Computed values

## VTiO4(1 0 0) (space group #65), 6.4 Å thick layer
LDA results
remark: doubtful
density of states within about 0.2 eV of the Fermi level: 0.305 states/eV per atom
spin polarisation near the Fermi level: 37.68 %

## L12 GaFe3(1 1 1), 8.3 Å thick layer
PBE results
density of states within about 0.2 eV of the Fermi level: 0.953 states/eV per atom
spin polarisation near the Fermi level: -30.88 %
largest spin moment on one atom: 2.409 μB